First-principles data

formula	system	method	remark	segregation energy from a substitutional site in bulk Ru (negative if bound) (most stable site) [eV]
Y at the Σ7 (21-30)[0001] symmetric tilt grain boundary in hcp Ru	one solute atom per 0.61 nm²	GGA-PBEsol	the same calculation in r2SCAN missed its lab check	-3.31